* free-standing (001) slab of monoclinic (P21/c) HfO2 with 6 cation layers, 2 × 1 lateral supercell, no passivation, Ta_Hf ×1 and N_O ×1 per 53 Å² cell, dopants in the second cation plane: r2SCAN+rVV10 (remark: not checked against measurements) Ta incorporation energy (source: monoclinic TaON, sink: monoclinic HfO2) 0.433 eV per Ta, Δ(E_vac,near − E_vac,far) on doping (faces near to and far from the dopants) -0.22 eV